{"compound": "Ti-V-Au compound Ti2VAu", "space_group": "P4/mmm", "method": "hybrid DFT (HSE06)", "remark": "without LO-TO splitting", "highest optical phonon frequency at Γ [cm-1]": 289}
{"compound": "zirconium palladium nickel arsenide (Zr3PdNi3As4)", "space_group": "Pm", "method": "PET-OMat-S (machine-learned potential)", "remark": "without LO-TO splitting", "highest optical phonon frequency at Γ [cm-1]": 277}
{"compound": "rubidium silver copper telluride (Rb2AgCuTe2)", "space_group": "P-6m2", "method": "SevenNet-0 (machine-learned potential)", "remark": "without LO-TO splitting", "highest optical phonon frequency at Γ [cm-1]": 160}
{"compound": "Zr6O2N", "space_group": "P-31m", "method": "DFT (PBEsol)", "remark": "without LO-TO splitting", "highest optical phonon frequency at Γ [cm-1]": 488}